Calculated properties

| Formula | Case | Method | Remark | Decadic logarithm of the forward rate constant in 1/s, corrected for zero-point energy, at 125 °C | Decadic logarithm of the forward rate constant in 1/s, corrected for zero-point energy, at 400 °C |
|---|---|---|---|---|---|
| an As dangling bond (backed by two Ga and one In) near the interface of Al2O3 on In0.5Ga0.5As(110) | 1.0 Å into the In0.5Ga0.5As from interface 1, the upper (110) face of In0.5Ga0.5As against Al2O3, total charge 0, reaction: among the atoms of As• + HCl, a step that breaks As-Ga, Al-O, Al-O, Al-O, Al-Cl and O-H and forms As-Cl, Ga-O, Al-O, Al-H, O-Al, Al-O and Al-H | HISS + transition-state theory with a kT/h prefactor | one path at one site in one model; a more direct path may be much lower; may include a change elsewhere in the stack; the reactants have a lower arrangement; not checked against measurements | -20.5 | -6.6 |